Q: What does rev-vdW-DF2 give for a (11-20) slab of TaNb2WC4 (R3m, #160) (4.7-Å-thick slab)?
A: The density of states within about 0.2 eV of the Fermi level is 0.583 states/eV per atom.

Task: estimate the DFT-PBEsol result for a (10-11) slab of Co2AgSn4 (R-3m, #166) (7.1-Å-thick slab).
Answer: density of states within about 0.2 eV of the Fermi level 0.692 states/eV per atom

Q: What does DFT-HSE06 give for Sr2CuO2ClI (I4mm, #107)?
A: The density of states within about 0.2 eV of the Fermi level is 0.094 states/eV per atom.

Q: What does HSE12s give for the (10-10) surface of Hf6AgSb2 (P-62m) (6.7 Å film)?
A: The density of states within about 0.2 eV of the Fermi level is 1.043 states/eV per atom.

Task: estimate the HISS result for MgYPd4Sn2 (R-3m).
Answer: density of states within about 0.2 eV of the Fermi level 0.322 states/eV per atom

Task: estimate the mBEEF result for a (001) film of ScGaAl (about 8 Å thick (on the ordered crystal's own axes), with Cd for the outermost Ga).
Answer: density of states within about 0.2 eV of the Fermi level 0.754 states/eV per atom

Q: What does DFT-PBEsol give for a (100) slab of CrFe5Ni6 (C2/m, #12) (12.1-Å-thick slab) (remark: doubtful)?
A: The density of states within about 0.2 eV of the Fermi level is 0.944 states/eV per atom, the spin polarisation near the Fermi level is -30.65 % and the largest spin moment on one atom is 2.706 μB.

Task: estimate the DFT-r2SCAN result for a (110) slab of NaCl-type indium arsenide (4.0-Å-thick slab).
Answer: density of states within about 0.2 eV of the Fermi level 0.309 states/eV per atom

Q: What does DFT-r2SCAN give for a (100) slab of CuInSn (P4/nmm, #129) (6.7-Å-thick slab) (remark: doubtful)?
A: The density of states within about 0.2 eV of the Fermi level is 0.522 states/eV per atom.

Task: estimate the DFT-PBEsol result for a (010) film of Nb3Mo2Ru (about 14 Å thick ({110} on the underlying cubic axes)) (remark: doubtful).
Answer: density of states within about 0.2 eV of the Fermi level 0.722 states/eV per atom

Task: estimate the DFT-PBEsol result for a (10-10) slab of YCuPb (P63mc, #186) (15.8-Å-thick slab).
Answer: density of states within about 0.2 eV of the Fermi level 0.410 states/eV per atom

Q: What does r2SCAN+rVV10+SOC give for a (100) slab of HfMoN (P4/nmm, #129) (9.5-Å-thick slab)?
A: The density of states within about 0.2 eV of the Fermi level is 0.548 states/eV per atom.

Task: estimate the r2SCAN+SOC result for the (11-20) surface of Ti6Ta2Mo (P-3) (3.9 Å film).
Answer: density of states within about 0.2 eV of the Fermi level 1.221 states/eV per atom

Task: estimate the DFT-r2SCAN result for a (11-20) slab of CaScB4 (P6/mmm, #191) (4.8-Å-thick slab).
Answer: density of states within about 0.2 eV of the Fermi level 0.719 states/eV per atom

Q: What does DFT-PBEsol give for a (001) slab of CoNi2 (Immm, #71) (3.7-Å-thick slab)?
A: The density of states within about 0.2 eV of the Fermi level is 1.336 states/eV per atom, the spin polarisation near the Fermi level is -76.79 % and the largest spin moment on one atom is 1.731 μB.

Q: What does DFT-PBEsol give for a (10-10) slab of La2Pd3Zn6 (P-62m, #189) (6.6-Å-thick slab)?
A: The density of states within about 0.2 eV of the Fermi level is 0.585 states/eV per atom.